First-principles data

Calculations on MgHfPtPd (F-43m) with r²SCAN yield a density of states within about 0.2 eV of the Fermi level of 0.492 states/eV per atom and a mean Fermi velocity of 6.582 10⁵ m/s.
With HSE06, we obtain for a neutral copper-site vacancy (V<sub>Cu</sub>) in Al<sub>4</sub>CuNi (P-3m1) (24-atom host supercell, chemical potentials taken from the elemental phases) (remark: doubtful: it includes the strain energy of another functional's geometry) a formation energy of 0.99 eV.
Calculations on MoW<sub>2</sub>Nb<sub>2</sub>(110) surface (Fmm2) (9.1 Å thick film) with rev-vdW-DF2 yield a work function of 4.28 eV.
Calculations on GaRh<sub>2</sub>Ta(110) surface (P4/mmm) (4.1 Å thick film) with HSE03+SOC yield a density of states within about 0.2 eV of the Fermi level of 0.611 states/eV per atom.